* WTeMo2O12 (space group Cm), -0.5% biaxial strain in the (001) plane: PBEsol atomic volume 13.7 Å³/atom
* CsCaH3 (cesium calcium hydride) (space group No. 221), +2% (111) biaxial strain, out-of-plane dimension fixed: GW (G0W0@PBE) computed bandgap energy 5.40 eV
* InS (indium sulfide) (space group No. 194): PBE+D3(BJ) elastic constant C33 37.21 GPa, elastic constant C44 9.88 GPa, Poisson's ratio (Voigt–Reuss–Hill average) 0.270
* Ga2GeSiO7 (space group No. 8): r²SCAN electron effective mass m* 0.35 m_e
* LaBiAl2O6 (space group R32): r²SCAN computed lowest direct bandgap 3.322 eV
* rock salt PbSe (space group No. 225): PBE Hill-averaged shear modulus GH 27.34 GPa, VRH-averaged elastic modulus E 68.65 GPa, elastic constant C11 115.7 GPa, elastic constant C12 12.40 GPa, elastic constant C44 17.34 GPa; vs experiment: shear modulus 25.4 GPa, Young's modulus 66.9 GPa (clausthalite), C11 124 GPa (cubic), C12 19 GPa (300 K), C44 16 GPa (cubic)
* PtPb4C4Sn (space group No. 156): PET-OMat-S (machine-learned potential) Hill-averaged shear modulus GH 19.04 GPa, VRH-averaged elastic modulus E 52.89 GPa, elastic constant C11 133.6 GPa, elastic constant C12 41.02 GPa, elastic constant C13 46.13 GPa, elastic constant C33 191.3 GPa
* rock-salt MgSe (space group Fm-3m), +0.75% uniaxial strain along [110]: PBE mass density 4.087 g/cc, avg. NN distance rNN 2.749 angstrom, min. Se–1NN distance 2.749 angstrom, distance from Se to its farthest first-shell neighbor 2.762 angstrom, ⟨ε⊥⟩ -0.164 %; vs experiment: unstrained MgSe (rock salt, Fm-3m): density 4.21 g/cm³
* CaPbTi2O6 (calcium lead titanium oxide) (space group No. 25): r²SCAN ΔEf -3.01 eV per atom
* FeSe (iron selenide), freestanding sheet, +3% in-plane biaxial strain: PW91+SOC (remark: doubtful) workfunction 4.54 eV
* Si2CGe (space group No. 156), biaxial ε∥ = +2%, (10-10) plane: PBE (remark: doubtful) E_strain 7.291 meV per atom
* K4Br3Cl (space group Pm-3m): PBEsol+D3 atomic volume 33.6 Å³/atom